According to PBEsol, an atomically thin sheet of ordered Sn₀.₅Ge₀.₅Se (biaxial strain ε∥ = +1%) (remark: without LO-TO splitting) has a highest optical phonon frequency at Γ of 226 1/cm.

According to revPBE, Ta2NbWC4 (space group R3m) (+1.5% shear strain between [1-100] and [11-20]) has an electronic density of states near the Fermi level (within about 0.2 eV) of 0.344 states/eV per atom.

According to RPBE+D3, GaTlSeTe (space group R3m, no. 160) has a ΔEf of -0.3 eV/atom.

According to LDA, MnFe2Ni3 (space group Pmma) has a magnetization M of 1.7 μ_B/atom.

According to PBE+D3(BJ), ordered In₀.₇₅Ga₀.₂₅Se (space group P3m1, no. 156) (uniaxially strained by +2% along [11-20], zero transverse strain) has a calculated lowest direct band-gap energy E_dir of 0.219 eV.

According to PBEsol, WCdSr₂O₆ (space group Fm-3m, no. 225) (in the Sr₂MgWO₆ lattice) has an electron band mass of 2.32 m0.

According to PBEsol, Ni3Cu3Al2 (space group P-4m2) has a calculated band gap of 0.0 eV.

According to LDA, WHfTe4 (space group P3m1) (remark: doubtful: it includes the strain energy of another functional's geometry) has a ΔEf of -0.3 eV/atom.

According to PBEsol, NbTi₃N₄ (space group R-3m, no. 166) has an atomic volume of 10 Å^3/atom.

At the PBE level, Fe2GaB2 (space group P63/mmc) shows a maximum spin magnetic moment on a single atom of 1.230 μB.

According to r2SCAN+D3(BJ), ordered MoS₁.₅Se₀.₅ (space group P2₁/m, no. 11) ((001)-plane biaxial strain: +1.2%) has an energy relative to the unstrained structure of 4.160 meV atom⁻¹ and an average in-plane stress (tensile positive) of 3.122 GPa.

At the GFN1-xTB (tight binding) level, Ga3AlP3Sb (space group P3m1) (+1.5% biaxial strain in the (10-10) plane) shows an atomic volume of 24 Å^3/atom.

At the r2SCAN+rVV10 level, TaWSeTe₃ (space group P3m1, no. 156) (remark: doubtful: it includes the strain energy of another functional's geometry) shows a ΔEf of -0.3 eV/atom.

At the PBEsol level, 4H-Ag (initial space group P63/mmc) shows a basal-plane ρλ of 8.398 10⁻¹⁶ Ω m² and a ρ0 × λ (∥ c) of 8.757 10⁻¹⁶ Ω m².

According to LAK, an atomically thin sheet of ordered Sb₂Se₁.₅Te₁.₅ (biaxial strain ε∥ = +3%) (remark: doubtful) has an electron affinity (EA) of 4.4 eV.

At the MACE-MPA-0+D3(BJ) (machine-learned potential) level, CdI2-type SnSe₂ (+0.5% uniaxial strain parallel to [1-100]) shows a lowest optical phonon frequency at Γ (imaginary shown as negative) of 116.5 1/cm.